CoPt₃Al₁₂ (space group #123), biaxially strained by -0.75% in the (001) plane
functional: r2SCAN
atomic volume: 14.2 Å3/atom

Ni₂InBi₃ (space group #38)
functional: PBEsol
atomic volume: 22.4 Å3/atom

HgVF₅ (space group #15)
functional: PBE+U
atomic volume: 15.8 Å3/atom

MnAlB (space group #12), biaxially strained by +2.4% in the (001) plane
functional: HISS
atomic volume: 10.3 Å3/atom

Ba₃Sr₅Ti₈O₂₄ (space group #123), biaxially strained by -1.5% in the (110) plane
functional: r2SCAN
atomic volume: 12.0 Å3/atom

In4P2NSb (space group Pmm2)
functional: PBEsol
atomic volume: 24.3 Å3/atom

La₃GdIn₄ (space group #123)
functional: PBEsol
atomic volume: 28.6 Å3/atom

Mg₂Ge₅ZnO₈ (space group #99), at 2 GPa
functional: LDA
atomic volume: 12.5 Å3/atom

CoAu₇ (space group #139)
functional: PBEsol
atomic volume: 16.4 Å3/atom

Al2Se5 (space group C2/m), at 3 GPa
functional: HSE06+D3
atomic volume: 22.5 Å3/atom

Cd2Zn4STe2Se3 (space group Cm), -2% biaxial strain in the (001) plane
functional: Stillinger-Weber (force field)
atomic volume: 25.1 Å3/atom

SnPb4S2Te3 (space group I4mm), -1.6% biaxial strain in the (001) plane
functional: HSE06
atomic volume: 30.5 Å3/atom

V₂MoSn (space group #40)
functional: r2SCAN
atomic volume: 15.5 Å3/atom

Sr₂CaBr₆ (space group #12), +0.75% strain applied along the [001] axis
functional: rev-vdW-DF2
atomic volume: 34.1 Å3/atom

CaMg₃La₂Ni₄ (space group #21)
functional: MACE-MPA-0 (machine-learned potential)
atomic volume: 21.0 Å3/atom

hafnium triselenide (HfSe₃) (space group #63), biaxially strained by -1% in the (010) plane
functional: r2SCAN+D3(BJ)
atomic volume: 23.5 Å3/atom